Computed values

orthorhombic Y5Co2In4 (Pbam, #55); DFT (r2SCAN); largest spin moment within a sphere: 1.50 μB; best other order less best altermagnet: -16 meV per magnetic atom
tetragonal Nb4Co5Bi5 (I-4, #82); DFT (r2SCAN); volume: 19 Å³ per atom
monoclinic BiTi4S8 (C2, #5); r²SCAN shifted to the HSE06 gap; refractive index at long wavelengths: 3.57; electronic permittivity: 12.8; refractive index at 589 nm: 3.33; birefringence at long wavelengths: 0.875; birefringence at 589 nm: 1.239; onset of direct absorption at 1 per μm: 1.07 eV
monoclinic Ni2Rh4Zn (C2/m, #12); DFT (r2SCAN); states at the Fermi level per eV per atom of its element (Ni 3d): 0.95; states at the Fermi level per eV per atom of its element (Rh 4d): 1.12; states at the Fermi level per eV per atom of its element (Zn 3d): 0.020
tetragonal V2Ni9Si (P4/mmm, #123); DFT (r2SCAN); bulk modulus: 232 GPa
Mg2In3Ga4 (P-1); DFT (r2SCAN); absorption of a small sphere in water (400 to 700 nm): 5.7 μm²/μm³; absorption of a small sphere in water (700 to 1350 nm): 1.7 μm²/μm³
monoclinic LiMnPaO5 (C2/c, #15); r²SCAN+U; sizes of spin moments (with spin-orbit coupling, Mn): 2.59 μB; net spin moment (with spin-orbit coupling): 3.00 μB per formula unit
ZrSnTe4 (Cmc21); r²SCAN+rVV10; formation energy: -0.6 eV per atom
trigonal Tl3HoAs2O6 (P-3m1, #164); DFT (r2SCAN); quadrupole coupling size (O): 5.35 MHz; highest NQR line (O): 1.60 MHz
orthorhombic NbMnP2 (Pnma, #62); DFT (r2SCAN); net magnetic moment: 0.0 μB per atom
hexagonal La2RhPdP2 (P-6m2, #187); DFT (r2SCAN); electrons per atom (filled shells, La 5d): 2.0; band centre from the Fermi level (filled shells, La 5d): -2.73 eV; electrons per atom (filled shells, La 4f): 0.2; band centre from the Fermi level (filled shells, La 4f): -1.80 eV; electrons per atom (filled shells, Rh 4d): 8.4; band centre from the Fermi level (filled shells, Rh 4d): -2.34 eV
CuSeO3 (Pbca); r²SCAN shifted to the HSE06 gap; onset of direct absorption at 1 per μm: 3.48 eV; theoretical onset above band gap: 0.02 eV; onset of direct absorption at 10 per μm: 3.53 eV; direct absorption at 589 nm: 0.00 per μm; efficiency of an ideal solar cell 0.5 μm thick by direct absorption: 1.4 %